At the DFT-r2SCAN level, monoclinic Zn₅CdS₄Te₂ in Cm, no. 8 shows a lowest zone-centre optic mode frequency (negative when imaginary) of 44.52 cm⁻¹.
At the r2SCAN+D4 level, tetragonal SrLiNaSiO₄ in I4̄, no. 82 ((001) biaxial strain, ε = -3%) shows a static dielectric constant κ of 8.4.
According to PET-OMAD-S (machine-learned potential), triclinic SnAgF₆ in P1̄, no. 2 has a lowest zone-centre optic mode frequency (negative when imaginary) of 74.72 cm⁻¹.
According to DFT-HSE06, Ag2ZnSiO4 in Pc (remark: without LO-TO splitting) has a maximum zone-center phonon frequency (no LO-TO splitting) of 931 cm⁻¹.